Calculated properties

When an H atom (of a hydroxyl; nearest O at 0.971 and 2.17 Å; its O has Ga at 1.87 Å (which has 4 O), Zn at 2.16 Å (5 O)) at interstitial H (charge -1; as a hydroxyl; nearest metals Ga at 2.3 Å, Zn at 2.6 Å, Zn at 2.7 Å, Ga at 2.7 Å and Ga at 3.4 Å) in amorphous GaZnO_x (Ga/Zn = 1/5) is calculated with LAK on r2SCAN geometries (remark: such values missed their lab check, which had only other elements; a learned potential made the glass; metals trap two of the electrons, and in HSE06 such forms are almost never as stable as charge +1), the nuclear quadrupole coupling constant C_Q of ²H is 0.283 MHz and the η<sub>Q</sub> is 0.05. We ran LAK on r2SCAN geometries on an H atom (neighbours Zn at 1.75 Å (which has 3 O), Zn at 1.79 Å (3 O), Zn at 1.90 Å (4 O); nearest O at 2.54 and 2.55 Å) at interstitial H (charge -1; as H on metal; nearest metals Zn at 1.7 Å, Zn at 1.8 Å, Zn at 1.9 Å, Zn at 2.6 Å and Zn at 3.3 Å) in amorphous GaZnO_x (Ga/Zn = 1/2) (remark: such values missed their lab check, which had only other elements; a learned potential made the glass; usually not the lowest form at this charge) and found that its nuclear quadrupole coupling constant C_Q of ²H is -0.039 MHz and its η<sub>Q</sub> is 0.55. We ran HSE06 on r2SCAN geometries on an H atom (of a hydroxyl; nearest O at 0.995 and 1.73 Å; its O has Zn at 2.06 Å (which has 4 O), In at 2.19 Å (6 O)) at interstitial H (charge -1; as a hydroxyl; nearest metals Zn at 2.4 Å, In at 2.8 Å, In at 2.9 Å, In at 3.0 Å and In at 3.1 Å) in amorphous InZnO_x (In/Zn = 2/1) (remark: such values missed their lab check, which had only other elements; a learned potential made the glass; metals trap two of the electrons, and in HSE06 such forms are almost never as stable as charge +1) and found that its nuclear quadrupole coupling constant C_Q of ²H is 0.208 MHz and its η<sub>Q</sub> is 0.03. We ran r²SCAN on an H atom (neighbours Zn at 1.68 Å (which has 3 O), Zn at 1.81 Å (3 O); nearest O at 2.58 and 2.72 Å) at interstitial H (charge -1; as H on metal; nearest metals Zn at 1.7 Å, Zn at 1.8 Å, Zn at 2.8 Å, Zn at 3.0 Å and In at 3.0 Å) in a-In–Ga–Zn–O with cation ratio In:Ga:Zn = 1:1:2 (remark: such values missed their lab check, which had only other elements; a learned potential made the glass; usually not the lowest form at this charge) and found that its nuclear quadrupole coupling constant C_Q of ²H is -0.036 MHz and its η<sub>Q</sub> is 0.88. We ran HSE06 on r2SCAN geometries on an H atom (neighbours In at 1.90 Å (which has 5 O), In at 1.96 Å (4 O); nearest O at 2.46 and 2.52 Å) at interstitial H (charge -1; as H on metal; nearest metals In at 1.9 Å, In at 2.0 Å, In at 2.9 Å, In at 3.3 Å and In at 3.4 Å) in amorphous In<sub>2</sub>O<sub>3</sub> (a-In<sub>2</sub>O<sub>3</sub>) (remark: such values missed their lab check, which had only other elements; a learned potential made the glass; the structure isn't a minimum in HSE06; usually not the lowest form at this charge) and found that its nuclear quadrupole coupling constant C_Q of ²H is 0.039 MHz and its η<sub>Q</sub> is 0.59. When an H atom (of a hydroxyl; nearest O at 1.018 and 1.60 Å; its O has In at 2.21 Å (which has 6 O), In at 2.25 Å (6 O), In at 2.30 Å (6 O)) at interstitial H (charge +1; as a hydroxyl; nearest metals In at 2.5 Å, In at 2.6 Å, In at 2.6 Å, In at 2.7 Å and Ga at 2.8 Å) in a-In–Ga–Zn–O with cation ratio In:Ga:Zn = 4:1:1 is calculated with r²SCAN (remark: such values missed their lab check, which had only other elements; a learned potential made the glass), the nuclear quadrupole coupling constant C_Q of ²H is 0.155 MHz and the η<sub>Q</sub> is 0.06. When an H atom (of a hydroxyl; nearest O at 0.980 and 2.00 Å; its O has Zn at 1.98 Å (which has 4 O), In at 2.23 Å (6 O)) at interstitial H (charge -1; as a hydroxyl; nearest metals Zn at 2.4 Å, Zn at 2.5 Å, In at 2.7 Å, In at 3.0 Å and Zn at 3.1 Å) in a-In–Ga–Zn–O with cation ratio In:Ga:Zn = 5:1:3 is calculated with r²SCAN (remark: such values missed their lab check, which had only other elements; a learned potential made the glass; it may ionize in a larger cell; metals trap two of the electrons, and in HSE06 such forms are almost never as stable as charge +1), the nuclear quadrupole coupling constant C_Q of ²H is 0.250 MHz and the η<sub>Q</sub> is 0.03. When an H atom (of a hydroxyl; nearest O at 0.992 and 1.65 Å; its O has Zn at 1.89 Å (which has 4 O), Zn at 1.89 Å (4 O)) at interstitial H (charge +1; as a hydroxyl; nearest metals Zn at 2.3 Å, Ga at 2.4 Å, Zn at 2.5 Å, Ga at 2.7 Å and Ga at 3.2 Å) in amorphous GaZnO_x (Ga/Zn = 2/1) is calculated with LAK on r2SCAN geometries (remark: such values missed their lab check, which had only other elements; a learned potential made the glass; includes a lasting rearrangement of the glass), the nuclear quadrupole coupling constant C_Q of ²H is 0.206 MHz and the η<sub>Q</sub> is 0.09. We ran r²SCAN on an H atom (of a hydroxyl; nearest O at 0.999 and 1.68 Å; its O has Zn at 2.08 Å (which has 4 O), In at 2.15 Å (6 O), In at 2.32 Å (6 O)) at interstitial H (charge +1; as a hydroxyl; nearest metals In at 2.5 Å, Zn at 2.5 Å, Zn at 2.8 Å, In at 2.9 Å and In at 3.0 Å) in a-In–Ga–Zn–O with cation ratio In:Ga:Zn = 3:2:1 (remark: such values missed their lab check, which had only other elements; a learned potential made the glass) and found that its nuclear quadrupole coupling constant C_Q of ²H is 0.200 MHz and its η<sub>Q</sub> is 0.07. We ran r²SCAN on an H atom (of a hydroxyl; nearest O at 0.997 and 1.57 Å; its O has Ga at 1.88 Å (which has 4 O), Ga at 1.91 Å (5 O)) at interstitial H (charge +1; as a hydroxyl; nearest metals Ga at 2.5 Å, Ga at 2.6 Å, Ga at 2.6 Å, Ga at 2.7 Å and Ga at 3.3 Å) in amorphous Ga-Zn oxide (Ga:Zn = 5:1) (remark: such values missed their lab check, which had only other elements; a learned potential made the glass; includes a lasting rearrangement of the glass) and found that its nuclear quadrupole coupling constant C_Q of ²H is 0.194 MHz and its η<sub>Q</sub> is 0.05. When an H atom (of a hydroxyl; nearest O at 0.978 and 2.07 Å; its O has Ga at 1.95 Å (which has 4 O), In at 2.33 Å (6 O), In at 2.34 Å (6 O)) at an O vacancy holding two H (charge +2; as one H on metal and a hydroxyl; the missing O was bonded to 4 In; nearest metals In at 2.1 Å, In at 2.2 Å, In at 2.5 Å, In at 2.6 Å and Ga at 3.6 Å) in amorphous In-Ga oxide (In:Ga = 2:1) is calculated with HSE06 on r2SCAN geometries (remark: such values missed their lab check, which had only other elements; a learned potential made the glass), the nuclear quadrupole coupling constant C_Q of ²H is 0.263 MHz and the η<sub>Q</sub> is 0.06. We ran LAK on r2SCAN geometries on an H atom (of a hydroxyl; nearest O at 0.992 and 1.73 Å; its O has Zn at 1.92 Å (which has 4 O), In at 2.46 Å (4 O), In at 2.59 Å (6 O)) at interstitial H (charge -1; as a hydroxyl; nearest metals Zn at 2.5 Å, In at 2.8 Å, In at 3.0 Å, In at 3.1 Å and Zn at 3.2 Å) in a-In–Ga–Zn–O with cation ratio In:Ga:Zn = 2:1:2 (remark: such values missed their lab check, which had only other elements; a learned potential made the glass; metals trap two of the electrons, and in HSE06 such forms are almost never as stable as charge +1) and found that its nuclear quadrupole coupling constant C_Q of ²H is 0.214 MHz and its η<sub>Q</sub> is 0.05. We ran LAK on r2SCAN geometries on an H atom (neighbours Ga at 1.66 Å (which has 4 O), In at 2.10 Å (5 O); nearest O at 2.65 and 2.70 Å) at an O vacancy holding two H (charge +2; as one H on metal and a hydroxyl; the missing O was bonded to 3 In and 1 Ga; nearest metals Ga at 1.8 Å, In at 2.2 Å, In at 2.5 Å, In at 2.8 Å and In at 3.6 Å) in a-In–Ga–Zn–O with cation ratio In:Ga:Zn = 10:1:1 (remark: such values missed their lab check, which had only other elements; a learned potential made the glass; includes a lasting rearrangement of the glass) and found that its nuclear quadrupole coupling constant C_Q of ²H is 0.068 MHz and its η<sub>Q</sub> is 0.13. When an H atom (of a hydroxyl; nearest O at 0.994 and 1.66 Å; its O has Zn at 1.99 Å (which has 5 O), Zn at 2.03 Å (4 O), In at 2.57 Å (4 O)) at interstitial H (charge -1; as a hydroxyl; nearest metals Zn at 2.4 Å, Zn at 2.4 Å, Zn at 2.7 Å, Zn at 2.7 Å and Zn at 3.0 Å) in amorphous In-Zn oxide (In:Zn = 1:5) is calculated with LAK on r2SCAN geometries (remark: such values missed their lab check, which had only other elements; a learned potential made the glass; it may ionize in a larger cell; metals trap two of the electrons, and in HSE06 such forms are almost never as stable as charge +1; includes a lasting rearrangement of the glass), the nuclear quadrupole coupling constant C_Q of ²H is 0.204 MHz and the η<sub>Q</sub> is 0.08. When an H atom (of a hydroxyl; nearest O at 0.974 and 2.02 Å; its O has Ga at 1.92 Å (which has 4 O), Ga at 1.95 Å (4 O)) at an O vacancy holding two H (charge +2; as one H on metal and a hydroxyl; the missing O was bonded to 2 Ga and 1 Zn; nearest metals Ga at 1.9 Å, Ga at 1.9 Å, Ga at 3.5 Å, Zn at 3.8 Å and Ga at 3.8 Å) in amorphous GaZnO_x (Ga/Zn = 1/1) is calculated with r²SCAN (remark: such values missed their lab check, which had only other elements; a learned potential made the glass; includes a lasting rearrangement of the glass), the nuclear quadrupole coupling constant C_Q of ²H is 0.265 MHz and the η<sub>Q</sub> is 0.10. When an H atom (neighbours In at 1.97 Å (which has 4 O), In at 2.03 Å (5 O); nearest O at 2.64 and 2.78 Å) at an O vacancy holding one H (charge +1; as H on metal; the missing O was bonded to 2 In and 1 Ga; nearest metals In at 2.1 Å, In at 2.3 Å, Ga at 2.7 Å, Zn at 3.0 Å and Ga at 3.2 Å) in a-In–Ga–Zn–O with cation ratio In:Ga:Zn = 2:1:3 is calculated with r²SCAN (remark: such values missed their lab check, which had only other elements; a learned potential made the glass; includes a lasting rearrangement of the glass), the nuclear quadrupole coupling constant C_Q of ²H is 0.038 MHz and the η<sub>Q</sub> is 0.32. When an H atom (of a hydroxyl; nearest O at 0.973 and 2.21 Å; its O has Ga at 1.95 Å (which has 5 O), Ga at 2.06 Å (5 O), In at 2.39 Å (6 O)) at interstitial H (charge +1; as a hydroxyl; nearest metals Ga at 2.3 Å, Ga at 2.4 Å, In at 2.8 Å, Ga at 3.0 Å and Ga at 3.0 Å) in amorphous InGaO_x (In/Ga = 1/2) is calculated with LAK on r2SCAN geometries (remark: such values missed their lab check, which had only other elements; a learned potential made the glass), the nuclear quadrupole coupling constant C_Q of ²H is 0.276 MHz and the η<sub>Q</sub> is 0.08. When an H atom (of a hydroxyl; nearest O at 1.001 and 1.66 Å; its O has Zn at 2.18 Å (which has 6 O), In at 2.20 Å (3 O), In at 2.28 Å (6 O)) at interstitial H (charge -1; as a hydroxyl; nearest metals Zn at 2.2 Å, In at 2.4 Å, In at 2.6 Å, In at 2.8 Å and Ga at 3.3 Å) in a-In–Ga–Zn–O with cation ratio In:Ga:Zn = 2:3:1 is calculated with HSE06 on r2SCAN geometries (remark: such values missed their lab check, which had only other elements; a learned potential made the glass; metals trap two of the electrons, and in HSE06 such forms are almost never as stable as charge +1), the nuclear quadrupole coupling constant C_Q of ²H is 0.195 MHz and the η<sub>Q</sub> is 0.08. We ran r²SCAN on an H atom (of a hydroxyl; nearest O at 1.007 and 1.66 Å; its O has Ga at 1.92 Å (which has 4 O), Zn at 2.21 Å (3 O), In at 2.23 Å (6 O)) at interstitial H (charge -1; as a hydroxyl; nearest metals Ga at 2.3 Å, Zn at 2.6 Å, In at 2.7 Å, Ga at 2.8 Å and In at 2.8 Å) in a-In–Ga–Zn–O with cation ratio In:Ga:Zn = 3:1:2 (remark: such values missed their lab check, which had only other elements; a learned potential made the glass; it may ionize in a larger cell; metals trap two of the electrons, and in HSE06 such forms are almost never as stable as charge +1) and found that its nuclear quadrupole coupling constant C_Q of ²H is 0.179 MHz and its η<sub>Q</sub> is 0.05. We ran HSE06 on r2SCAN geometries on an H atom (neighbours Zn at 1.64 Å (which has 3 O), In at 1.85 Å (5 O); nearest O at 2.36 and 2.66 Å) at an O vacancy with one H 4.0 Å away (charge -1; as H on metal; the missing O was bonded to 2 In and 2 Zn; the metals nearest to the vacant site are Ga at 1.6 Å, In at 1.6 Å, Zn at 2.1 Å, Ga at 3.2 Å and Zn at 3.4 Å) in a-In–Ga–Zn–O with cation ratio In:Ga:Zn = 3:1:1 (remark: such values missed their lab check, which had only other elements; a learned potential made the glass; it may ionize in a larger cell; metals trap two of the electrons, and in HSE06 such forms are almost never as stable as charge +1) and found that its nuclear quadrupole coupling constant C_Q of ²H is 0.092 MHz and its η<sub>Q</sub> is 0.04. We ran HSE06 on r2SCAN geometries on an H atom (of a hydroxyl; nearest O at 0.990 and 1.73 Å; its O has Ga at 1.95 Å (which has 5 O), Zn at 1.97 Å (4 O)) at interstitial H (charge +1; as a hydroxyl; nearest metals Zn at 2.2 Å, Zn at 2.6 Å, Ga at 2.7 Å, Ga at 2.8 Å and In at 2.9 Å) in a-In–Ga–Zn–O with cation ratio In:Ga:Zn = 1:2:1 (remark: such values missed their lab check, which had only other elements; a learned potential made the glass) and found that its nuclear quadrupole coupling constant C_Q of ²H is 0.212 MHz and its η<sub>Q</sub> is 0.05. When an H atom (neighbours Ga at 1.56 Å (which has 4 O); nearest O at 2.58 and 2.62 Å) at interstitial H (charge -1; as H on metal; nearest metals Ga at 1.6 Å, Zn at 2.7 Å, Ga at 3.1 Å, Ga at 3.2 Å and Zn at 3.3 Å) in amorphous In-Ga-Zn oxide (In:Ga:Zn = 1:4:1) is calculated with r²SCAN (remark: such values missed their lab check, which had only other elements; a learned potential made the glass; usually not the lowest form at this charge), the nuclear quadrupole coupling constant C_Q of ²H is 0.074 MHz and the η<sub>Q</sub> is 0.03. When an H atom (neighbours Ga at 1.67 Å (which has 3 O), In at 1.84 Å (4 O); nearest O at 2.38 and 2.45 Å) at interstitial H (charge -1; as H on metal; nearest metals Ga at 1.7 Å, In at 1.8 Å, Ga at 2.7 Å, In at 3.1 Å and Ga at 3.3 Å) in amorphous InGaO_x (In/Ga = 1/1) is calculated with r²SCAN (remark: such values missed their lab check, which had only other elements; a learned potential made the glass; usually not the lowest form at this charge; includes a lasting rearrangement of the glass), the nuclear quadrupole coupling constant C_Q of ²H is 0.089 MHz and the η<sub>Q</sub> is 0.18. We ran HSE06 on r2SCAN geometries on an H atom (of a hydroxyl; nearest O at 0.992 and 1.67 Å; its O has Ga at 1.88 Å (which has 4 O), In at 2.23 Å (6 O)) at interstitial H (charge +1; as a hydroxyl; nearest metals Ga at 2.5 Å, Ga at 2.5 Å, In at 2.8 Å, In at 2.8 Å and Ga at 3.2 Å) in amorphous InGaZnO<sub>4</sub> (a-InGaZnO<sub>4</sub>) (remark: such values missed their lab check, which had only other elements; a learned potential made the glass; includes a lasting rearrangement of the glass) and found that its nuclear quadrupole coupling constant C_Q of ²H is 0.209 MHz and its η<sub>Q</sub> is 0.09.